Calculated properties

gas-phase ion-pair formation e⁻ + Zn(SMe)2 → Zn(SMe)⁺ + SMe⁻ + e⁻; B2GP-PLYP-D3(BJ)//ωB97X-D3(BJ) (remark: not checked against measurements); thermochemical reaction threshold ΔE(0 K): 9.27 eV
the gas-phase dissociative ionization e⁻ + WH2F → WH2 + F⁺ + 2 e⁻; ωB97M-V//ωB97X-D3(BJ) (remark: not checked against measurements); thermochemical reaction threshold ΔE(0 K): 23.30 eV
electron-impact ion-pair formation of C⁺ and O⁻ from gas-phase CO; PBE0-D3(BJ)//ωB97X-D3(BJ) (remark: not checked against measurements); thermochemical reaction threshold ΔE(0 K): 21.07 eV
reaction ZrOBr2(g) + e⁻ → ZrOBr⁻(g) + Br(g); B2GP-PLYP-D3(BJ)//ωB97X-D3(BJ) (remark: not checked against measurements); thermochemical reaction threshold ΔE(0 K): 2.97 eV